{"formula": "PtAgB", "sg": "No. 166", "xc": "r2SCAN meta-GGA", "reflectance (450 nm) [%]": 60, "reflectance (550 nm) [%]": 56, "reflectance (633 nm) [%]": 54, "reflectance (650 nm) [%]": 53}